Simulation summary

Within r2SCAN meta-GGA, an extra Mg atom in amorphous W39Si23N38 (relaxed from the largest voids, mean over sites) (remark: this method missed its lab check; a learned potential made the glass; the glass settled further at some sites; a lower path may be missing; single hops understate the barrier to diffusion) is found to have a lowest single-hop migration barrier of 2.01 eV and an insertion energy at the transition state of the easiest hop, with respect to bulk Mg of 0.85 eV.

Within PBEsol on r2SCAN geometries, an excess Re atom in non-crystalline Ir45Ta55 (relaxed from the largest voids, mean over sites) (remark: the same calculation in r2SCAN missed its lab check; a learned potential made the glass; single hops understate the barrier to diffusion) is found to have a lowest single-hop migration barrier of 1.59 eV.

an excess Au atom in non-crystalline Mo2C (relaxed from the largest voids, mean over sites) was studied in RPBE on r2SCAN geometries (remark: the same calculation in r2SCAN missed its lab check; a learned potential made the glass; a lower path may be missing; other atoms move most in some hops; some hops don't start from their lowest state; single hops understate the barrier to diffusion), where its lowest single-hop migration barrier equals 1.20 eV and its insertion energy at the transition state of the easiest hop, with respect to bulk Au equals 3.52 eV.

Within PBEsol on r2SCAN geometries, an extra W atom in amorphous Ru46W28N26 (relaxed from the largest voids, mean over sites) (remark: the same calculation in r2SCAN missed its lab check; a learned potential made the glass; single hops understate the barrier to diffusion) is found to have a lowest single-hop migration barrier of 1.68 eV and an insertion energy at the transition state of the easiest hop, with respect to bulk W of 1.82 eV.

an excess Bi atom in non-crystalline Ru70Ta30 (relaxed from the largest voids, mean over sites) was studied in r2SCAN meta-GGA (remark: this method missed its lab check; a learned potential made the glass; single hops understate the barrier to diffusion), where its lowest single-hop migration barrier equals 1.66 eV.

Within PBEsol on r2SCAN geometries, an excess Ge atom in non-crystalline Ru70Ta30 (relaxed from the largest voids, mean over sites) (remark: the same calculation in r2SCAN missed its lab check; a learned potential made the glass; other atoms move most in some hops; single hops understate the barrier to diffusion) is found to have a lowest single-hop migration barrier of 1.37 eV.

an extra Au atom in amorphous Ru50Ti50 (relaxed from the largest voids, mean over sites) was studied in r2SCAN meta-GGA (remark: this method missed its lab check; a learned potential made the glass; other atoms move most in some hops; single hops understate the barrier to diffusion), where its lowest single-hop migration barrier equals 1.18 eV.

Within r2SCAN meta-GGA, an extra Hf atom in amorphous Ru70Ta30 (relaxed from the largest voids, mean over sites) (remark: this method missed its lab check; a learned potential made the glass; single hops understate the barrier to diffusion) is found to have a lowest single-hop migration barrier of 2.13 eV.

Within r2SCAN meta-GGA, an excess K atom in non-crystalline Ni60Nb40 (relaxed from the largest voids, mean over sites) (remark: this method missed its lab check; a learned potential made the glass; single hops understate the barrier to diffusion) is found to have a lowest single-hop migration barrier of 1.61 eV.

Within PBEsol on r2SCAN geometries, an excess Hf atom in non-crystalline Ru46W28N26 (relaxed from the largest voids, mean over sites) (remark: the same calculation in r2SCAN missed its lab check; a learned potential made the glass; single hops understate the barrier to diffusion) is found to have a lowest single-hop migration barrier of 1.81 eV and an insertion energy at the transition state of the easiest hop, with respect to bulk Hf of -0.26 eV.

an extra Na atom in amorphous Cu50Zr50 (relaxed from the largest voids, mean over sites) was studied in r2SCAN meta-GGA (remark: this method missed its lab check; a learned potential made the glass; single hops understate the barrier to diffusion), where its lowest single-hop migration barrier equals 1.11 eV.

Within PBEsol on r2SCAN geometries, an extra Y atom in amorphous W2N (relaxed from the largest voids, mean over sites) (remark: the same calculation in r2SCAN missed its lab check; a learned potential made the glass; a lower path may be missing; single hops understate the barrier to diffusion) is found to have a lowest single-hop migration barrier of 2.55 eV.